When a neutral tellurium vacancy (site 3 of 5) in Ge8SSe2Te5 (P1, #1) (48-atom supercell, referenced to the pure elements) is calculated with DFT (r2SCAN) (remark: doubtful: it includes the strain energy of another functional's geometry), the formation energy is 2.21 eV.

We ran SevenNet-0 (machine-learned potential) on neutral arsenic on the ruthenium site in MnRu2As (P4/mmm, #123) (32-atom supercell, referenced to the pure elements) and found that its formation energy is 0.84 eV.

When a neutral tellurium vacancy (next to 4 Zn) in MgZn3S3Te (P3m1, #156) (48-atom supercell, referenced to the pure elements) is calculated with DFT (PBEsol), the formation energy is 1.97 eV.

We ran r2SCAN+rVV10 on a neutral antimony vacancy (site 3 of 4) in SnGeSb4Te8 (Pm, #6) (28-atom supercell, referenced to the pure elements) and found that its formation energy is 0.96 eV.

When neutral silicon on the tin site (site 3 of 5) in Si7Ge2Sn5 (P1, #1) (42-atom supercell, referenced to the pure elements) is calculated with SG4 (remark: doubtful: it includes the strain energy of another functional's geometry), the formation energy is 0.08 eV.

We ran SOGGA on a neutral tantalum vacancy (site 2 of 3) in Ta4NbV3C8 (Pmm2, #25) (32-atom supercell, referenced to the pure elements) (remark: doubtful: it includes the strain energy of another functional's geometry) and found that its formation energy is 5.37 eV.

When a neutral molybdenum vacancy (next to 4 Ge, 8 Mo and 2 Ti) in TiMo5Ge2 (P-4m2, #115) (32-atom supercell, referenced to the pure elements) is calculated with DFT (PBEsol), the formation energy is 2.78 eV.

We ran DFT (r2SCAN) on a neutral gold vacancy in Ni4AuGa3 (P4/mmm, #123) (32-atom supercell, referenced to the pure elements) and found that its formation energy is 1.20 eV.

When neutral hydrogen in an interstitial position in CuTe2Se2 (P-1, #2) (30-atom supercell, referenced to the pure elements) is calculated with DFT (PBEsol), the formation energy is 0.27 eV.

When neutral copper on the indium site (next to 12 Cu and 4 In) in HfCu8In3 (P1, #1) (36-atom supercell, referenced to the pure elements) is calculated with DFT (PBEsol), the formation energy is 0.22 eV.

We ran vdW-DF on a neutral boron vacancy in LaZrNi8B2 (P6/mmm, #191) (36-atom supercell, referenced to the pure elements) (remark: doubtful: it includes the strain energy of another functional's geometry) and found that its formation energy is 0.43 eV.

We ran mBEEF on neutral tin on the lead site in PbSn2S3 (P-1, #2) (36-atom supercell, referenced to the pure elements) (remark: doubtful: it includes the strain energy of another functional's geometry) and found that its formation energy is 0.15 eV.

When neutral indium on the platinum site (site 3 of 4) in Pt9ZnIn2 (P4/mmm, #123) (24-atom supercell, referenced to the pure elements) is calculated with DFT (r2SCAN), the formation energy is -0.05 eV.

When a neutral indium vacancy (site 2 of 4) in In4Ga4SSe7 (Cm, #8) (48-atom supercell, referenced to the pure elements) is calculated with rVV10 (remark: doubtful: it relaxed to a cell whose proportions differ from the given one's by over 8%), the formation energy is 2.01 eV.

When neutral hydrogen in an interstitial position in NaSrLaBr6 (P3, #143) (27-atom supercell, referenced to the pure elements) is calculated with DFT (r2SCAN), the formation energy is 2.28 eV.

When a neutral Tl-on-Si antisite in Tl2MnSiSe4 (I-42m) (32-atom cell, from the pure elements) is calculated with DFT-LDA (remark: not the ground state; doubtful: it includes the strain energy of another functional's geometry), the formation energy is 1.32 eV.